{"formula": "(In, Nb)-codoped t-ZrO2 (P42/nmc) with dopants on 3.12% and 3.12% of cation sites, respectively", "case": "fully relaxed, single Zr30InNbO64 SQS", "xc": "HSE06 on r²SCAN+rVV10 geometries", "remark": "not checked against measurements", "HOMO energy relative to the polar Pca2_1 phase, anion-aligned [eV]": -0.17, "conduction band edge relative to that of the polar Pca21 phase, with levels aligned at the anions [eV]": 0.12}
{"formula": "Be-doped, O-deficient tetragonal Hf0.5Zr0.5O2 (P42/nmc) with Be on 6.25% of cation sites and compensating vacancies on 3.12% of O sites", "case": "fully relaxed, single Hf15Zr15Be2O62 SQS", "xc": "HSE06 on r²SCAN+rVV10 geometries", "remark": "not checked against measurements", "HOMO energy relative to the polar Pca2_1 phase, anion-aligned [eV]": -0.09, "conduction band edge relative to that of the polar Pca21 phase, with levels aligned at the anions [eV]": 0.09}
{"formula": "monoclinic Hf0.5Zr0.5O2, space group P21/c, with Te substituted on 3.12% of the cation sublattice", "case": "fully relaxed, single Zr16Hf15TeO64 SQS", "xc": "HSE06 on r²SCAN+rVV10 geometries", "remark": "not checked against measurements", "HOMO energy relative to the polar Pca2_1 phase, anion-aligned [eV]": -0.08, "conduction band edge relative to that of the polar Pca21 phase, with levels aligned at the anions [eV]": -0.19}